{"formula": "amorphous HfO2 with 6.7 OH per nm²", "case": "surface Hf atom (bonded to 5 O, and to O of the adsorbate; 2.4 Å below the adsorbate-free surface's top heavy atom) beside intact adsorbed CF3COOH, coverage 0.84 per nm²", "xc": "r2SCAN on r2SCAN+rVV10 geometries", "remark": "one small patch, and a learned potential made the glass; at best metastable, as a reacted form is lower; a bond of the surface opens", "Q_Bader of Hf (ground state) [e]": 2.65, "final-state Bader charge of Hf, including the core-hole charge [e]": 2.80}
{"formula": "reaction Ru(acac)2(CO)2* + H* → Ru(acac)(CO)2* + Hacac* on Ru(0001)", "case": "Hacac: acetylacetone (enol), acac: acetylacetonate", "xc": "rev-vdW-DF2", "remark": "this method missed its lab check; a lower path, on which other bonds change too, may exist; only an estimate, as no saddle converged", "activation energy relative to the separately adsorbed reactants [eV]": 1.08}
{"formula": "monoclinic HfZrO4", "sg": "Pc, No. 7", "case": "nitrogen in an interstitial position, polar orthorhombic phase, Hf and Zr in alternate (001) planes, charge -2, spin 1/2, about C1 symmetry, nucleus: Zr with 7 O at 2.08 to 2.49 Å and 1 N at 2.27 Å, 2.27 Å from the atom with the most spin", "xc": "PBEsol on HSE06 geometries", "remark": "this charge is never the stable one; the isotropic part is numerically unsure by about 3 MHz; the isotropic part lacks core polarization", "isotropic component of the ⁹¹Zr hyperfine tensor [MHz]": 9.84}
{"formula": "the reaction Ta(CH3)2* + H* → Ta(CH3)* + CH4* on Al-terminated Al3Ta(110)", "xc": "rev-vdW-DF2", "remark": "this method missed its lab check; a lower minimum lies just before the saddle", "activation energy relative to the separately adsorbed reactants [eV]": 0.73}
{"formula": "low-cristobalite SiO2(101) (single-silanol coverage: 4.9 nm⁻²)", "case": "band of the bend of CH bonded to two C and Hf (the 6th highest in wavenumber of 6 such; 3 modes per cell) at the reacting site after the step O-H* + HfCp(NMe2)3 → O-Hf(C5H5)(NMe2)2* + HNMe2, 1.6 nm² cell", "xc": "rev-vdW-DF2", "remark": "such values missed their lab check in r2SCAN+rVV10; the product may have lower forms", "harmonic freq. (intensity-weighted avg.) [cm^-1]": 792}
{"formula": "amorphous Al2O3 film on amorphous InGaZn4O7", "case": "Zn atom (bonded to 1 H at 1.80 Å and 3 O at 1.90 to 2.15 Å; bonded to the added H; 0.1 Å into the amorphous InGaZn4O7 from the interface) at an O vacancy with added 2 H (charge +2; 0.1 Å into the amorphous Al2O3 from the interface) in a stack", "xc": "HSE06 hybrid DFT", "remark": "one small model of the interface; includes a wider rearrangement of the stack; atoms move off their sites", "ground-state IAO charge of Zn [e]": 1.49}
{"formula": "zinc-blende InP", "sg": "F-43m", "case": "Si on P's site", "xc": "DD-RSH-CAM", "remark": "this method missed its lab check", "q_max (stable charge states) [e]": 1, "lowest stable charge state [e]": -1}
{"formula": "gas-phase conversion of Ti(N(CH3)2)4 to Ti(N(CH3)2)3(SiH3) by Si2H6 with elimination of SiH3N(CH3)2", "xc": "transition-state theory with Eckart tunneling on PBE0-D3(BJ)//ωB97X-D3(BJ)", "remark": "not checked against measurements; part of the path wasn't followed, so the barrier may be higher", "base-10 logarithm of the limiting high-pressure rate constant k∞ in cm³ molecule⁻¹ s⁻¹ at 100 °C": -28.5, "base-10 logarithm of the limiting high-pressure rate constant k∞ in cm³ molecule⁻¹ s⁻¹ at 200 °C": -26.0, "base-10 logarithm of the limiting high-pressure rate constant k∞ in cm³ molecule⁻¹ s⁻¹ at 300 °C": -24.3, "base-10 logarithm of the limiting high-pressure rate constant k∞ in cm³ molecule⁻¹ s⁻¹ at 400 °C": -23.0}
{"formula": "ion-pair production in the gas phase (e + AlF2I → AlFI⁺ + F⁻ + e)", "xc": "B2GP-PLYP-D3(BJ)//ωB97X-D3(BJ)", "remark": "not checked against measurements", "reaction threshold energy from thermochemistry at 0 K [eV]": 10.86}
{"formula": "process HOCl + GeH2(GeH3)2 → HCl + GeH2(GeH3)(OGeH3) in the aqueous phase", "case": "undissociated molecules at 1 mol/L in pure water, no explicit solvent", "xc": "LC-ωPBE-D3(BJ)/SMD//B3LYP-D4", "remark": "checked against only a few measurements", "G(products) − G(reactants) at 25 °C [kJ/mol]": -258.9}
{"formula": "scission of surface-bound H2 to 2 surface-bound H atoms on the Al/Rh termination of RhAl(110)", "xc": "harmonic transition-state theory on rev-vdW-DF2", "remark": "this method missed its lab check on barriers; it probably has a faster way to split", "log10 of the reverse reaction rate per site in s⁻¹ at unit coverages and 300 °C": 8.9, "log₁₀ of the surface reaction probability per collision from the gas phase at 300 °C": 0.0}
{"formula": "aqueous cleavage of the Si-N bond of Si(OH)2-NH in the ring Si(OH)2NH(SiH2NH)2 (a cluster model of silicon nitride) by F⁻", "case": "3 further explicit waters, etchant at 1 mol/L, associative path", "xc": "B3LYP-D4/C-PCM", "remark": "this method missed its lab check; ωB97M-V's Si-N barriers are far below those from measured etch rates", "G(top) − G(bottom) at 25 °C for the two points that set the ωB97M-V barrier [kJ/mol]": 80.8}
{"formula": "hexagonal SiC", "sg": "P6_3mc, No. 186", "case": "Ga dopant on the Si sublattice at the C core of the 90° Shockley partial on the basal plane, 4H polytype, Burgers vector 1/3⟨1-100⟩, line along ⟨11-20⟩, glide plane (0001), core structure: glide set, with the double-period reconstruction, one defect per 12.3 Å of line", "xc": "r2SCAN meta-GGA", "d_min(Ga–X) in bulk, X = any neighboring atom, charge state -1 [Å]": 2, "net charge on the gallium atom from Löwdin population analysis, for the bulk defect with total charge -1 [e]": 0.53}
{"formula": "free pair of neutral palladium and hafnium atoms", "case": "lowest electronic state found, spin-unrestricted", "xc": "scalar-relativistic ωB97M-V", "remark": "unlike r2SCAN's", "twice the total spin projection (2S_z) at 0.6 Å": 2}
{"formula": "a-Si3N4 slab terminated by NH2 (4.3 nm⁻²) and NH (4.3 nm⁻²)", "case": "tetrakis(dimethylamido)hafnium adsorbed on a full inhibitor layer of hexafluoroacetylacetone (enol) (bound by Hhfac + NH2* → C5HO2F6* + NH3; 1.7 per nm²), 1.16 nm² cell, gas at 10 Pa", "xc": "transition-state theory on r2SCAN+rVV10", "remark": "not checked against measurements; one patch of a glass that a learned potential made; the slab has a lower form; with estimated vibrations", "log10 of the equilibrium fractional coverage by the intact molecule at 250 °C, ignoring reactions": -8.8}
{"formula": "Si(100)-(2×1), with one OH and one H on each dimer, and every OH on the same side of the row", "case": "reaction O-H* + O-SiH2Cl* → (O)2SiH2* + HCl (later ligand exchange; following O-H* + SiH2Cl2 → O-SiH2Cl* + HCl; the grafted Si is bonded to one O of the surface), 1.18 nm² cell", "xc": "ωB97M-V//r2SCAN+rVV10 with a CCSD(T) cluster correction", "remark": "not checked against measurements", "reaction energy ΔEr to the isolated products [eV]": 0.50, "reaction energy, final state = products on the surface before desorption [eV]": 0.20, "energy cost of desorbing the gaseous product from the surface [eV]": 0.29}